Simulation summary

[HSE06+D3(BJ)//r2SCAN+rVV10] a 2-atom Cu cluster on monolayer 1T-SnS2, lowest form found, unreacted with the surface (remark: the same calculation in r2SCAN+rVV10 missed its lab check; a much lower form may have been missed; the flat form isn't level): average adatom–adatom binding energy per atom of the cluster, isolated-adatom reference (positive = attractive) = -0.11 eV, detachment energy of one atom to an isolated adatom = -0.21 eV, energy released per atom on forming the adsorbed cluster from free gas-phase atoms (positive if exothermic) = 2.56 eV
[ωB97M-V//ωB97X-D3(BJ)] the gas-phase dissociation GeCl2(NH2)⁻ → GeCl(NH2)⁻ + Cl (remark: not checked against measurements): ΔE of dissociation at 0 K = 4.53 eV
[r2SCAN+rVV10] parallel-plate capacitor of wurtzite-type Al0.67Sc0.33N(0001) with both Al(111) plates grounded, 8 cation planes thick, ordered alloy with zigzag chains of the rarer cation, fcc Al strained to fit the film, abrupt single-domain model, with 1 N added for each outermost cation at its top interface, polarized toward the top interface, at the interface that the polarization points toward (remark: not checked against measurements; an electrode reconstructed): interfacial Sc–Al contact density (Sc in the film, Al in the electrode) = 10.9 per nm², shortest distance from a film scandium atom to an electrode aluminum atom = 2.90 Å, average Sc(film)–Al(electrode) contact distance = 3.16 Å
[detailed balance with unit sticking on optB88-vdW//rev-vdW-DF2] SiI3CH3 bound to the Si-terminated (210) face of TiSi (unit cell with b < c < a) (remark: the same calculation in rev-vdW-DF2 missed its lab check on binding energies; an adsorbate has partly split; some starts fell apart, so it may be short-lived): log₁₀ of the desorption rate coefficient in s⁻¹ at 200 °C = -3.6, log₁₀ of the desorption rate coefficient in s⁻¹ at 300 °C = -0.1, log₁₀ of the desorption rate coefficient in s⁻¹ at 400 °C = 2.4